We ran HSE06 on TiNiSi-type MnCoGe (001) (film 7.0 angstroms in thickness) and found that its net magnetic moment is 1.7 μB per atom. We ran HISS on cubic FeRhPdZn (110) (F-43m, No. 216) (film 6.3 angstroms in thickness) and found that its net magnetic moment is 1.1 μB per atom. When trigonal SrCoSeO₆ (11-20) (P312, No. 149) (film 9.7 angstroms in thickness) is calculated with r2SCAN, the net magnetic moment is 0.2 μB per atom. We ran HSE06 on the (110) surface of ScCr2Te4 (C2/m) (11.3 Å film) and found that its net magnetic moment is 1.0 μB per atom. When cubic Cs₂LiFeCl₆ (Fm-3m, No. 225) is calculated with HSE12s (remark: not the ground state), the net magnetic moment is 0.5 μB per atom. We ran HSE06 on hexagonal La₃CrAl₃Ge₂ (10-10) (P-62m, No. 189) (film 18.6 angstroms in thickness) and found that its net magnetic moment is 0.4 μB per atom. When the (111) surface of CoPt3 (Pm-3m) (11.1 Å film) is calculated with optB86b-vdW, the net magnetic moment is 0.7 μB per atom. When perovskite YRuO₃ (100) (film 8.7 angstroms in thickness) is calculated with r2SCAN, the net magnetic moment is 0.2 μB per atom.